DFT results

RhTc2O8 [C2/m] by HSE06 hybrid DFT → calculated smallest direct band-gap energy E$_{g}$,dir 0.32 eV
CaNiS$_{3}$Y [Cmcm, orthorhombic] by HSE06 hybrid DFT → calculated smallest direct band-gap energy E$_{g}$,dir 1.93 eV
AmOAt [P4/nmm] by HSE06 hybrid DFT → calculated smallest direct band-gap energy E$_{g}$,dir 1.78 eV
C$_{18}$H$_{10}$BrFNNiS$_{10}$ [P1, triclinic] by r²SCAN+rVV10 → calculated smallest direct band-gap energy E$_{g}$,dir 0.41 eV
As$_{2}$IrRhTi$_{2}$ [Pm, monoclinic] by HSE06 hybrid DFT → calculated smallest direct band-gap energy E$_{g}$,dir 1.73 eV, calculated band gap with SOC 1.65 eV, calculated min. direct gap (incl. SOC) 1.65 eV
Ra2FeNpO6 [I4/mmm] by HSE06 hybrid DFT → calculated smallest direct band-gap energy E$_{g}$,dir 2.50 eV
Cl$_{8}$Na$_{6}$Ti [R-3m, rhombohedral] by HSE06 hybrid DFT → calculated smallest direct band-gap energy E$_{g}$,dir 3.00 eV
Ag$_{2}$Cl$_{5}$Rb$_{3}$ [Immm, orthorhombic] by HSE06 hybrid DFT → calculated smallest direct band-gap energy E$_{g}$,dir 4.40 eV, calculated band gap with SOC 3.63 eV
Ag7NbS6 [P1] by r2SCAN meta-GGA → calculated smallest direct band-gap energy E$_{g}$,dir 1.34 eV
trigonal Cr1 O6 Pa1 Pd1 [P-31c, trigonal] by r2SCAN meta-GGA → calculated smallest direct band-gap energy E$_{g}$,dir 0.81 eV, calculated band gap with SOC 0.76 eV
C$_{18}$H$_{16}$Cl$_{2}$N$_{4}$Pd [P-1, triclinic] by r²SCAN+rVV10 → calculated smallest direct band-gap energy E$_{g}$,dir 2.79 eV
AcH$_{8}$IrNa$_{2}$ [P-3m1, trigonal] by HSE06 hybrid DFT → calculated smallest direct band-gap energy E$_{g}$,dir 3.72 eV, calculated band gap with SOC 3.30 eV, calculated min. direct gap (incl. SOC) 3.64 eV